Computed values

We ran AM05 on orthorhombic CaGa2Sn (space group Pnma, #62) and found that its N(E) within ~0.4 eV of E_F is 0.271 states/eV per atom.
We ran r2SCAN+rVV10 on Si substituting for In in Ag5ZnIn (space group P4/mmm) (1 in 4) and found that its N(E) within ~0.4 eV of E_F is 0.316 states/eV per atom.
When a (101)-oriented surface of tetragonal YB2C2 (space group I4/mcm, #140) (8.5 Å thick film) is calculated with DFT-PBEsol, the surface formation energy is 1.8 J/m2.
When orthorhombic CuSbS (space group Pnma, #62) is calculated with DFT-r2SCAN, the lattice parameter a is 11.96 angstrom, the cell length b is 3.999 angstrom, the length of lattice vector c is 5.639 angstrom, the crystal density is 5.351 g/cm^3, the mean NN distance is 2.350 angstrom and the shortest interatomic distance d_min is 2.285 angstrom.
When a (110)-oriented surface of tetragonal ScVAu4 (space group P4/mmm, #123) (9.7 Å thick film) is calculated with DFT-HSE06 (remark: doubtful: it includes the strain energy of another functional's geometry), the surface formation energy is 1.1 J/m2.
We ran DFT-PBEsol on the (110) surface of MoRh (space group P4/mmm) (11.5 Å film) and found that its vacuum work function is 4.6 eV.
When a substitutional copper impurity at the niobium site in fergusonite YNbO4 (space group C2/c, #15) (1 of 4 replaced) is calculated with PBEsol+U, the calculated widest band gap in the vicinity of the Fermi level is 2.730 eV and the calculated ε(lowest unoccupied) − ε(highest occupied) is 0.171 eV. When undoped YNbO4 (C2/c) is measured, the optical gap is 4.4 eV (luminescence excitation spectrum).
When the (10-11) surface of HgBi2 (space group P-3m1) (9.4 Å film) is calculated with DFT-PBEsol, the vacuum work function is 4.0 eV.
We ran vdW-DF3-opt2 on a (100)-oriented surface of orthorhombic BaCu2Si (space group Pmmn, #59) (12.5 Å thick film) (remark: doubtful) and found that its N(E) within ~0.2 eV of E_F is 0.405 states/eV per atom.
When triclinic LiAgIn4Se6I2 (space group P1, #1) is calculated with DFT-HSE06, the calculated band-gap energy is 1.8 eV.
We ran PBEsol+DMFT on a (110)-oriented surface of triclinic Gd3CuO6 (space group P-1, #2) (5.9 Å thick film) and found that its long-time d-shell moment in the paramagnet (maximum over sites) is 0.024 μ_B and its maximum instantaneous local moment of a d shell is 0.810 μ_B.
When a (110)-oriented surface of tetragonal CoPt4Ni (space group P4/mmm, #123) (3.8 Å thick film) is calculated with DFT-HSE06, the calculated band-gap energy is 0.0 eV.